Calculated properties

We ran HSE06 (relaxed in HSE06) on H interstitial in an amorphous In-Ga mixed oxide (In:Ga = 3:1 by moles of metal) (180-atom supercell, sample 7, EF at the CBM, referenced to ½H2) (remark: a learned potential made the glass; not checked against measurements; includes a lasting rearrangement of the glass) and found that its E_form at the most stable site (OH beside 2 trapped e⁻, q = -1) is 0.32 eV.

We ran DD-PBE0 on V_O in a-Ga-Zn-O (Ga:Zn = 1:1) (162-atom supercell, sample 3, EF at the CBM, referenced to ½O2) (remark: a learned potential made the glass; not checked against measurements) and found that its site-minimum formation energy, charge +2 is 4.27 eV and its site-minimum formation energy, charge 0 is 2.88 eV.

When interstitial H in a non-crystalline In-Ga-Zn mixed oxide (In:Ga:Zn = 2:1:2 by moles of metal) (161-atom supercell, sample 7, EF at the CBM, referenced to ½H2) is calculated with DD-PBE0 (remark: a learned potential made the glass; not checked against measurements), the site-minimum formation energy, charge +1 is -1.03 eV and the defect formation energy at the lowest-energy site (q = -1, only the hydride counted for q = -1) is 0.42 eV.

We ran HISS on O-site vacancy in a low-density amorphous InGaZnO4 model (5.24 g/cm³) (168-atom supercell, sample 1, EF at the CBM, referenced to ½O2) (remark: a learned potential made the glass; not checked against measurements) and found that its site-minimum formation energy, charge +2 is 3.90 eV and its site-minimum formation energy, charge 0 is 2.69 eV.

We ran DD-PBE0 on interstitial H in a non-crystalline In-Ga-Zn mixed oxide (In:Ga:Zn = 1:3:2 by moles of metal) (168-atom supercell, sample 1, EF at the CBM, referenced to ½H2) (remark: a learned potential made the glass; not checked against measurements; includes a lasting rearrangement of the glass) and found that its E_form at the most stable site (OH beside 2 trapped e⁻, q = -1) is -0.50 eV.

We ran DD-PBE0 on O vacancy in a-In2O3 (sample average, EF set to the CBM, μ = ½E(O2)) (remark: a learned potential made the glass; not checked against measurements) and found that its site-minimum formation energy, charge +2 is 1.59 eV and its site-minimum formation energy, charge 0 is 2.26 eV.

We ran r2SCAN meta-GGA on H interstitial in an amorphous Ga-Zn mixed oxide (Ga:Zn = 5:1 by moles of metal) (sample average, EF set to the CBM, μ = ½E(H2)) (remark: a learned potential made the glass; not checked against measurements) and found that its site-minimum formation energy, charge +1 is -0.55 eV and its defect formation energy at the lowest-energy site (q = -1, only the hydride counted for q = -1) is 0.42 eV.

We ran HSE06 hybrid DFT on V_O in a-Ga-Zn-O (Ga:Zn = 2:1) (sample average, EF set to the CBM, μ = ½E(O2)) (remark: a learned potential made the glass; not checked against measurements) and found that its site-minimum formation energy, charge +2 is 3.37 eV and its site-minimum formation energy, charge 0 is 2.78 eV.

When H interstitial in an amorphous Ga-Zn mixed oxide (Ga:Zn = 1:2 by moles of metal) (156-atom supercell, sample 5, EF at the CBM, referenced to ½H2) is calculated with HISS (remark: a learned potential made the glass; not checked against measurements), the site-minimum formation energy, charge +1 is -0.21 eV and the defect formation energy at the lowest-energy site (q = -1, only the hydride counted for q = -1) is -0.63 eV.

When V_O in a-In-Ga-O (In:Ga = 1:1) (180-atom supercell, sample 7, EF at the CBM, referenced to ½O2) is calculated with HISS (remark: a learned potential made the glass; not checked against measurements; corrected for the glass's own relaxation), the site-minimum formation energy, charge +2 is 2.90 eV.

When O vacancy in a-Ga2O3 (180-atom supercell, sample 1, EF at the CBM, referenced to ½O2) is calculated with DD-PBE0 (remark: a learned potential made the glass; not checked against measurements), the site-minimum formation energy, charge +2 is 4.81 eV and the site-minimum formation energy, charge 0 is 3.23 eV.

When oxygen vacancy in amorphous indium–gallium–zinc oxide (In:Ga:Zn atomic ratio 3:1:2) (168-atom supercell, sample 6, EF at the CBM, referenced to ½O2) is calculated with HSE06 (relaxed in HSE06) (remark: a learned potential made the glass; not checked against measurements; corrected for the glass's own relaxation), the site-minimum formation energy, charge 0 is 2.36 eV.

When H interstitial in an amorphous In-Zn mixed oxide (In:Zn = 1:5 by moles of metal) (150-atom supercell, sample 3, EF at the CBM, referenced to ½H2) is calculated with r2SCAN meta-GGA (remark: a learned potential made the glass; not checked against measurements), the site-minimum formation energy, charge +1 is -1.29 eV and the defect formation energy at the lowest-energy site (q = -1, only the hydride counted for q = -1) is 0.51 eV.

When interstitial H in a non-crystalline In-Ga-Zn mixed oxide (In:Ga:Zn = 3:1:1 by moles of metal) (168-atom supercell, sample 5, EF at the CBM, referenced to ½H2) is calculated with HISS (remark: a learned potential made the glass; not checked against measurements), the site-minimum formation energy, charge +1 is -0.83 eV and the defect formation energy at the lowest-energy site (q = -1, only the hydride counted for q = -1) is 0.46 eV.

When interstitial H in a non-crystalline In-Ga-Zn mixed oxide (In:Ga:Zn = 4:1:1 by moles of metal) (174-atom supercell, sample 3, EF at the CBM, referenced to ½H2) is calculated with DD-PBE0 (remark: a learned potential made the glass; not checked against measurements), the site-minimum formation energy, charge +1 is -0.83 eV, the defect formation energy at the lowest-energy site (q = -1, only the hydride counted for q = -1) is 0.29 eV and the E_form at the most stable site (OH beside 2 trapped e⁻, q = -1) is -0.04 eV.

When oxygen vacancy in amorphous indium–gallium–zinc oxide (In:Ga:Zn atomic ratio 1:1:2) (162-atom supercell, sample 2, EF at the CBM, referenced to ½O2) is calculated with r2SCAN meta-GGA (remark: a learned potential made the glass; not checked against measurements), the site-minimum formation energy, charge +2 is 1.89 eV and the site-minimum formation energy, charge 0 is 2.79 eV.

We ran DD-PBE0 on H interstitial in an amorphous In-Zn mixed oxide (In:Zn = 2:1 by moles of metal) (168-atom supercell, sample 6, EF at the CBM, referenced to ½H2) (remark: a learned potential made the glass; not checked against measurements) and found that its site-minimum formation energy, charge +1 is -0.97 eV and its defect formation energy at the lowest-energy site (q = -1, only the hydride counted for q = -1) is 0.87 eV.

When V_O in a-In-Ga-O (In:Ga = 1:2) (180-atom supercell, sample 4, EF at the CBM, referenced to ½O2) is calculated with HISS (remark: a learned potential made the glass; not checked against measurements; corrected for the glass's own relaxation), the site-minimum formation energy, charge +2 is 3.49 eV.

When V_O in a-In-Zn-O (In:Zn = 1:1) (162-atom supercell, sample 7, EF at the CBM, referenced to ½O2) is calculated with HSE06 hybrid DFT (remark: a learned potential made the glass; not checked against measurements), the site-minimum formation energy, charge +2 is 1.35 eV and the site-minimum formation energy, charge 0 is 2.31 eV.

When interstitial H in a non-crystalline In-Ga-Zn mixed oxide (In:Ga:Zn = 5:1:3 by moles of metal) (168-atom supercell, sample 6, EF at the CBM, referenced to ½H2) is calculated with r2SCAN meta-GGA (remark: a learned potential made the glass; not checked against measurements; the trap may ionise in a larger cell), the E_form at the most stable site (OH beside 2 trapped e⁻, q = -1) is 0.52 eV.

We ran r2SCAN meta-GGA on interstitial H in a non-crystalline In-Ga-Zn mixed oxide (In:Ga:Zn = 2:3:1 by moles of metal) (174-atom supercell, sample 2, EF at the CBM, referenced to ½H2) (remark: a learned potential made the glass; not checked against measurements; includes a lasting rearrangement of the glass) and found that its E_form at the most stable site (OH beside 2 trapped e⁻, q = -1) is 0.14 eV.

When interstitial H in a non-crystalline In-Ga-Zn mixed oxide (In:Ga:Zn = 2:1:1 by moles of metal) (171-atom supercell, sample 5, EF at the CBM, referenced to ½H2) is calculated with HSE06 (relaxed in HSE06) (remark: a learned potential made the glass; not checked against measurements; includes a lasting rearrangement of the glass), the E_form at the most stable site (OH beside 2 trapped e⁻, q = -1) is 0.02 eV.

We ran HSE06 (relaxed in HSE06) on oxygen vacancy in amorphous indium–gallium–zinc oxide (In:Ga:Zn atomic ratio 1:4:1) (174-atom supercell, sample 1, EF at the CBM, referenced to ½O2) (remark: a learned potential made the glass; not checked against measurements; corrected for the glass's own relaxation) and found that its site-minimum formation energy, charge 0 is 2.78 eV.

We ran HSE06 hybrid DFT on interstitial H in a non-crystalline In-Ga-Zn mixed oxide (In:Ga:Zn = 2:1:3 by moles of metal) (162-atom supercell, sample 6, EF at the CBM, referenced to ½H2) (remark: a learned potential made the glass; not checked against measurements; the trap may ionise in a larger cell; includes a lasting rearrangement of the glass) and found that its E_form at the most stable site (OH beside 2 trapped e⁻, q = -1) is 0.57 eV.

We ran r2SCAN meta-GGA on oxygen vacancy in amorphous indium–gallium–zinc oxide (In:Ga:Zn atomic ratio 1:1:4) (156-atom supercell, sample 2, EF at the CBM, referenced to ½O2) (remark: a learned potential made the glass; not checked against measurements) and found that its site-minimum formation energy, charge 0 is 2.91 eV.

When V_O in a-In-Ga-O (In:Ga = 1:5) (180-atom supercell, sample 5, EF at the CBM, referenced to ½O2) is calculated with r2SCAN meta-GGA (remark: a learned potential made the glass; not checked against measurements; corrected for the glass's own relaxation), the site-minimum formation energy, charge +2 is 2.81 eV and the site-minimum formation energy, charge 0 is 2.79 eV.

We ran HISS on interstitial H in amorphous In-Ga-Zn oxide (In:Ga:Zn = 5:1:6) (162-atom sample no. 4, Fermi level at the conduction band minimum, against ½H2) (remark: a learned potential made the glass; not checked against measurements) and found that its site-minimum formation energy, charge +1 is -0.69 eV, its defect formation energy at the lowest-energy site (q = -1, only the hydride counted for q = -1) is 0.73 eV and its E_form at the most stable site (OH beside 2 trapped e⁻, q = -1) is 0.19 eV.

When interstitial H in a non-crystalline In-Ga-Zn mixed oxide (In:Ga:Zn = 2:2:1 by moles of metal) (168-atom supercell, sample 5, EF at the CBM, referenced to ½H2) is calculated with HISS (remark: a learned potential made the glass; not checked against measurements), the site-minimum formation energy, charge +1 is -1.01 eV and the defect formation energy at the lowest-energy site (q = -1, only the hydride counted for q = -1) is 0.04 eV.

When an O vacancy in amorphous In-Ga-Zn oxide (In:Ga:Zn = 10:1:1) (177-atom sample no. 4, Fermi level at the conduction band minimum, against ½O2) is calculated with HSE06 hybrid DFT (remark: a learned potential made the glass; not checked against measurements), the site-minimum formation energy, charge +2 is 1.07 eV.

When an O vacancy in amorphous In-Ga oxide (In:Ga = 2:1) (180-atom sample no. 2, Fermi level at the conduction band minimum, against ½O2) is calculated with DD-PBE0 (remark: a learned potential made the glass; not checked against measurements), the site-minimum formation energy, charge +2 is 2.34 eV and the site-minimum formation energy, charge 0 is 2.70 eV.

We ran DD-PBE0 on an O vacancy in amorphous In-Zn oxide (In:Zn = 5:1) (174-atom sample no. 4, Fermi level at the conduction band minimum, against ½O2) (remark: a learned potential made the glass; not checked against measurements) and found that its site-minimum formation energy, charge +2 is 1.60 eV and its site-minimum formation energy, charge 0 is 2.15 eV.

We ran r2SCAN meta-GGA on interstitial H in a non-crystalline In-Ga-Zn mixed oxide (In:Ga:Zn = 1:3:6 by moles of metal) (154-atom supercell, sample 8, EF at the CBM, referenced to ½H2) (remark: a learned potential made the glass; not checked against measurements) and found that its site-minimum formation energy, charge +1 is -1.08 eV and its defect formation energy at the lowest-energy site (q = -1, only the hydride counted for q = -1) is 0.62 eV.